First-principles data

V_O near the interface of SiO$_2$ on Si$_{0.5}$Ge$_{0.5}$(001), Si$_{0.5}$Ge$_{0.5}$ lattice-matched in plane to Si (a-SiO$_2$ side, 2.7 Å from interface 1, site with 2 Si nearest neighbors) was studied in r2SCAN meta-GGA (remark: one site in one model; shallow levels aren't counted), where its charge state with the lowest formation energy at every Fermi level in the Si$_{0.5}$Ge$_{0.5}$ gap equals 0.00 e.
a Si dangling bond (backed by one Ge, one O and one Si) with added Cl near the interface of HfO2/SiO2 on Si0.5Ge0.5(001) strained to Si (0.6 Å into the Si0.5Ge0.5 from interface 1, the upper (001) face of Si0.5Ge0.5 against SiO2) was studied in r2SCAN meta-GGA (remark: one site in one model; shallow levels aren't counted; a lower structure may be missing), where its charge state with the lowest formation energy at every Fermi level in the Si$_{0.5}$Ge$_{0.5}$ gap equals 0.00 e.